First-principles data

r2SCAN+D3(BJ)-ATM run on PdAuCuSn4 (P2/m) (remark: doubtful: it includes the strain energy of another functional's geometry) finished: energy of mixing from Pd2CuSn4 and Au2CuSn4 in the R-3m structure = -2.272 meV/atom
r2SCAN+D3(BJ)-ATM run on monoclinic PdAu3Cu2Sn8 (No. 6) (remark: doubtful: it includes the strain energy of another functional's geometry) finished: energy of mixing from Pd2CuSn4 and Au2CuSn4 in the R-3m structure = -2.665 meV/atom